DFT results

## O-transfer step from adsorbed IrO3 to the Ir(211) surface, IrO3* → IrO2* + O*
r²SCAN+rVV10//rev-vdW-DF2 results
remark: the same calculation in rev-vdW-DF2 missed its lab check
activation barrier from the adsorbed reactant: 0.43 eV

## clean (100) surface of TiN, surface Ti atom (bonded to 5 N, and to I of the adsorbate; level with the adsorbate-free surface's top heavy atom; one of 2 alike) beside intact adsorbed SiH2I2, adsorption density 0.86 nm⁻²
r²SCAN on r²SCAN+rVV10 geometries results
remark: partly dissociated, with a bond stretched by over 18%
Bader charge of Ti (ground state): 1.85 e
Bader charge of Ti (with the core hole, counting its charge): 1.47 e

## Ga dangling bond (backed by three N) with added H near the interface of SiO2 on the polar faces of GaN, 0.7 Å deep in GaN, interface 1, Ga-face (0001) GaN/SiO2
HSE06 hybrid DFT results
remark: one site in one model
net spin moment (charge state 0): 0.00 μB

## cubic MoZn6 (space group Fm-3m, No. 225)
r²SCAN+rVV10//rev-vdW-DF2 results
remark: not checked against measurements
harmonic free energy of formation at 200 °C: -0.006 eV/atom
harmonic free energy of formation at 300 °C: -0.002 eV/atom
harmonic free energy of formation at 400 °C: 0.003 eV/atom

## [In(C2H4NO2)2(H2O)2]⁺ in aqueous solution, octahedral, singlet, ligand bound by 2 amine N and 2 carboxyl O; ligand, in any protonation state: glycinate
ωB97M-V/SMD//B3LYP-D4 with no outer waters results
HOMO energy: -10.233 eV
LUMO energy (may be a diffuse state): 0.223 eV
continuum solvation energy: -498.0 kJ/mol
dipole moment (about the center of mass): 21.74 D

## w-Al0.67Sc0.33N(0001) capacitor (Pt(111) electrodes, shorted, V = 0), 8 cation planes thick, ordered alloy with zigzag chains of the rarer cation, fcc Pt strained to fit the film, abrupt single-domain model, with 1/3 H added for each outermost cation at its top interface, polarized toward the top interface, at the interface that the polarization points toward
r²SCAN+rVV10 results
remark: not checked against measurements
greatest height of the film's N beyond its outermost cations: -0.55 Å

## gaseous GaCl(OH2), name: aquachlorogallium
binary-encounter-Bethe (BEB) theory on Hartree-Fock orbitals with an ωB97M-V threshold results
remark: not checked against measurements
total electron-impact ionization cross section at 10 eV: 0.118 Å²
total electron-impact ionization cross section at 12 eV: 0.570 Å²
total electron-impact ionization cross section at 15 eV: 1.80 Å²
total electron-impact ionization cross section at 20 eV: 3.77 Å²
total electron-impact ionization cross section at 30 eV: 6.33 Å²
total electron-impact ionization cross section at 50 eV: 8.36 Å²

## α-Al2O3 (0001), clean surface, reaction Al* + 3 CH3OH(g) → Al vacancy holding 3 H + Al(OCH3)3(g) at a top Al atom (originally bonded to 3 O), 1.37 nm² slab cell
HSE06-D3(BJ)//r²SCAN+rVV10 results
remark: r2SCAN+rVV10 missed its lab check on which materials etch
overall reaction energy per atom removed: -0.18 eV

## amorphous SiO2 with a surface OH density of 4.1 nm⁻², C atom (in C7H11NZr; bonded to 3 H and N; one of 2 alike) of the adsorbed product of the step O-H* + O-Zr(C5H5)(NMe2)2* → (O)2Zr(C5H5)(NMe2)* + HNMe2 (earlier: ZrCp(NMe2)3 binds at O-H and loses NMe2 as HNMe2), adsorption density 0.69 nm⁻²
HSE06 ΔSCF on r²SCAN+rVV10 geometries results
remark: not checked against measurements; one small patch, and a learned potential made the glass; the surface is metastable, as it has a lower form; the product may have lower forms
core-level C 1s binding-energy shift (relative to C bonded to 3 H and N in gaseous ZrCp(NMe2)3): 0.45 eV

## clean amorphous InGaZnO4, O atom (bonded to N) of intact adsorbed N2O, adsorption density 0.86 nm⁻²
r²SCAN+rVV10 results
remark: one small patch, and a learned potential made the glass
bond length O-N: 1.16 Å
height above the adsorbate-free surface's top heavy atom: 2.2 Å

## 2H-WS2 (space group P63/mmc), Ca on W's site
HSE06 hybrid DFT results
zero phonon line (hole capture at charge -2): 0.83 eV
relaxation energy (hole capture at charge -2): 0.11 eV
mean phonon energy (hole capture at charge -2): 14 meV
lower bound on the Huang Rhys factor (hole capture at charge -2): 7.5
classical barrier to nonradiative capture (hole capture at charge -2): 1.23 eV
emission peak if radiative (hole capture at charge -2): 0.72 eV

## isolated neutral Fe–Ir atom pair, state: lowest found, energy reference: free atoms
scalar-relativistic r²SCAN results
remark: not checked against measurements; lacks spin-orbit coupling, which matters here
interaction energy (1 Å apart): 137.1 eV
interaction energy (1.1 Å apart): 80.80 eV
interaction energy (1.2 Å apart): 46.86 eV
interaction energy (1.3 Å apart): 26.66 eV
interaction energy (1.4 Å apart): 14.75 eV
interaction energy (1.5 Å apart): 7.556 eV

## Cu* + Al(C2H5)3I* → Cu(C2H5)* + Al(C2H5)2I* on Al-terminated θ-CuAl2(001)
rev-vdW-DF2 results
remark: this method missed its lab check; the surface itself rearranges; the saddle is only one stage's, and another may be higher; DFT didn't follow the whole path; further bonds break past the saddle
activation barrier from the separately adsorbed reactants: 0.72 eV

## rutile TiO2, (001) film at +3% biaxial strain, space group I-4, the ideal rutile cell's axes a ≤ b, single domain at 0 K and fixed strain
r²SCAN+rVV10 with PBEsol's Born charges and ε∞ results
remark: this method missed its lab check; undoped rutile TiO2 comes out much too soft
mean static permittivity: 140
static permittivity normal to the film: 198
static permittivity along a: 112
static permittivity along b: 112
static permittivity along c: 198

## substitutional Ti atom in the top layer of Pt(111)
rev-vdW-DF2 results
remark: this method missed its lab check on pure metals
substitution energy (Ti taken from solid Ti, Pt returned to solid Pt): -3.12 eV
segregation energy (from the like site 4.6 Å deep, negative if this site is favored): 0.88 eV

## hydrogenated amorphous silicon carbonitride (SiCN:H) with 39% H (modelled as Si36N22C28H54), reaction Si-H + H2S → Si-SH + H2 of one molecule with one Si-H bond, at one 1.49 Å bond picked as typical, with the attacked Si bonded to H at 1.49, N at 1.73, N at 1.78 and C at 1.95 Å, and the leaving H to 1 Si
PBE0-D3(BJ) on r²SCAN+rVV10 geometries results
remark: not checked against measurements; the glass is a bond-switching model
energy of the molecule beside the bond before it reacts (relative to the free gas and the empty glass): -0.51 eV

## gaseous C2F, name: fluoroethynyl radical
ωB97M-V//ωB97X-D3(BJ) results
adiabatic ionization energy: 11.03 eV
adiabatic electron affinity: 3.14 eV

## dissociation of adsorbed C2H5 into C2H4* and H* on Si-terminated C54 TiSi2(111)
harmonic transition-state theory on r²SCAN+rVV10//rev-vdW-DF2 results
remark: the same calculation in rev-vdW-DF2 missed its lab check on barriers
log10 of the forward rate constant in s⁻¹ (200 °C): -1.9
log10 of the forward rate constant in s⁻¹ (300 °C): 0.6
log10 of the forward rate constant in s⁻¹ (400 °C): 2.3
log10 of the backward rate constant in s⁻¹ (300 °C, per site at unit coverages): 3.6

## reaction MoO(Cp)* → MoO* + (Cp)* on Mo(110)
rev-vdW-DF2 results
remark: this method puts whole depositions too far uphill
reaction energy (each species adsorbed separately): 0.32 eV

## GaMe3 adsorbed on Si0.5Ge0.5(100)-(2×1), with one Cl on each dimer atom, coverage 0.82 per nm², reacted: split into GaC2H6Cl (with Cl from the surface, on Cl) and CH3 (on Ge), 1 Ga-C bond opened
HSE06-D3//r²SCAN+rVV10 results
remark: not checked against measurements; one random arrangement of the alloy; other products may be lower
reactive adsorption energy from the gas (negative if exothermic): -1.36 eV

## wurtzite GaN with 33.3% Lu on the cation sublattice, fully relaxed, single Ga32Lu16N48 SQS
r²SCAN+rVV10 results
volume per cation site: 25.69 Å³
c/a ratio: 1.567
mean internal parameter u: 0.3875

## aluminum nitride (AlN) (space group P63mc, No. 186), ordered alloy with Ca substituting for 1 of 8 Al atoms, wurtzite structure, neutral Al7CaN8 cell of symmetry Cm, in tension along [0001], other stresses relaxed
RPBE results
remark: not checked against measurements; the cell distorts with no load, and only one orientation of that was followed; earlier instabilities weren't tested
change in the ideal tensile strength from the pure host's: -31.0 %

## scission of surface-bound Rh(C2H4)2 into surface-bound Rh(C2H4) and C2H4 on Rh(111)
optB88-vdW//rev-vdW-DF2 results
remark: the same calculation in rev-vdW-DF2 missed its lab check
activation barrier from the adsorbed reactant: 0.11 eV

## clean monoclinic HfO2(-111) surface, surface Hf atom (bonded to 6 O, and to Cl of the adsorbate; 1.3 Å below the adsorbate-free surface's top heavy atom) beside intact adsorbed AlMe2Cl, adsorption density 0.76 nm⁻²
PBEsol ΔSCF on r²SCAN+rVV10 geometries results
remark: its lab check passed, but had no case like this; less sure for a transition metal in a compound
core-level Hf 4f7/2 binding-energy shift (relative to the substrate's own line): 0.10 eV

## gas-phase silylation TiCpCl3 + Si2H6 → Ti(SiH3)CpCl2 + SiH3Cl
PBE0-D3(BJ)//ωB97X-D3(BJ) results
remark: not checked against measurements
activation enthalpy at 298 K (from separated reactants, singlet path): 181.0 kJ/mol

## β-Si3N4(0001) with a mixed termination of 6.0 NH2 nm⁻² and 6.0 NH nm⁻², etch step (*N)SnF3 + HCl(g) → *NH + SnClF3(g) (HCl breaking the last Sn-N back bond; once the site has reacted with 2 HF; Sn in place of the reacting Si atom; the site also has a dative bond to *NH; the site also has a dative bond to *NH2), A_cell = 1.50 nm²
RPBE//r²SCAN+rVV10 results
remark: r2SCAN+rVV10 missed its lab check on barriers; a higher saddle may lie on the way; the saddle covers only a later part of the step; the saddle covers only part of the step
reverse barrier (from the adsorbed products): 1.92 eV

## HfF4(100), reaction Hf(NMe2)2* + F* + HNMe2(g) → Hf(NMe2)3* + HF(g) at a top Hf atom (originally bonded to 6 F), 1.52 nm² slab cell
RPBE//r²SCAN+rVV10 results
remark: not checked against measurements; a state may be metastable
reaction energy of the ligand's uptake: 2.83 eV

## S substituting for Al at the Σ3 (111)[1-10] symmetric tilt grain boundary in CsCl-type NiAl, 7.04 solute atoms per nm²
PBEsol + Landauer transport results
remark: the same calculation in r2SCAN missed its lab check on pure metals' clean boundaries; the solute changed the boundary's structure; may not be converged
specific resistance added to the clean boundary's: 0.922 fΩ m²
specific resistance: 1.60 fΩ m²
mean electron reflection probability: 63.4 %
Landauer conductance per area: 0.3959 ×10¹⁵ S/m²

## amorphous In-Ga-Zn oxide (In:Ga:Zn = 2:2:1), O atom (bonded to 2 In and 2 Zn at 1.94 to 2.15 Å), defect-free, quenched sample 8
r²SCAN with semicore states results
remark: such values missed their lab check; a learned potential made the glass
quadrupole coupling C_Q of ¹⁷O: -2.67 MHz

## InAl7N8 (space group Cm), Bi on In's site, an ordered alloy, with the pure elements as reservoirs
r²SCAN with HSE06 band edges results
remark: not checked against measurements
formation energy with Fermi level in mid gap: 3.69 eV
most stable charge with Fermi level in mid gap: 1 e

## amorphous Ga2O3, O atom (bonded to 3 Ga; 3.40 Å from the defect) at an O vacancy holding one H (charge +1; as H on metal; the missing O was bonded to 3 Ga; nearest metals Ga at 1.7 Å, Ga at 1.9 Å, Ga at 2.1 Å, Ga at 3.3 Å and Ga at 3.4 Å)
r2SCAN meta-GGA results
remark: such values missed their lab check; a learned potential made the glass
quadrupole coupling C_Q of ¹⁷O: 5.36 MHz
field-gradient asymmetry η: 0.05

## amorphous In-Ga-Zn-O (In:Ga:Zn = 2:1:3), Zn atom (bonded to 4 O; to 5 O without the defect; 3.01 Å from the defect) at interstitial H (charge -1; as a hydroxyl; nearest metals Zn at 2.5 Å, Zn at 2.6 Å, In at 2.7 Å, In at 2.9 Å and Zn at 2.9 Å)
r2SCAN meta-GGA results
remark: not checked against measurements; a learned potential made the glass; it may ionize in a larger cell; metals trap two of the electrons, and in HSE06 such forms are almost never as stable as charge +1; without the cell's charged background, about 0.2 eV higher per unit of positive charge; with the core hole its sign may differ
initial-state Zn 1s binding-energy shift (relative to its element's mean in the defect-free film): -0.45 eV
initial-state Zn 1s binding-energy shift (relative to the same atom without the defect): -0.03 eV